Computed values

isolated neutral N–Y atom pair, lowest state found, referenced to the free atoms by scalar-relativistic PBE0 (remark: not checked against measurements) => interaction energy ΔE$_{int}$ at 0.15 Å 9084.4 eV, interaction energy ΔE$_{int}$ at 0.2 Å 5302.3 eV, interaction energy ΔE$_{int}$ at 0.25 Å 3426.1 eV, interaction energy ΔE$_{int}$ at 0.3 Å 2274.4 eV, interaction energy ΔE$_{int}$ at 0.35 Å 1553.5 eV, interaction energy ΔE$_{int}$ at 0.4 Å 1093.6 eV
wurtzite AlN with Zn on 12.5% of the cation sites and Mo on 4.17% of the cation sites, stress-free, one quasi-random Al40Zn6Mo2N48 cell by HSE06 (remark: the same calculation in r2SCAN+rVV10 missed its lab check) => ε$_∞$ perpendicular to c 4.64, ε$_∞$ parallel to c 4.96